Simulation summary

According to DFT-HSE06, Ga<sub>2</sub>SiTe (I-42d, no. 122) has a lattice thermal conductivity κ<sub>a</sub> at 300 K (Boltzmann transport, HSE06 hybrid functional) of 11.69 W m-1 K-1, a κ<sub>ph</sub>,b (300 K, HSE06 BTE) of 11.69 W m-1 K-1, a κ<sub>L</sub> along c at 300 K (HSE06, phonon BTE) of 10.17 W m-1 K-1, a HSE06 BTE mean free path Λ<sub>50</sub> at 50% thermal conductivity accumulation at 300 K of 150.1 nm, a HSE06-BTE average κ<sub>lat</sub> at 300 K with no isotope scattering of 11.53 W m-1 K-1 and a relative contribution of four-phonon processes to the scattering of heat-carrying modes at 300 K, from the Boltzmann transport equation with HSE06 of 9.5 %.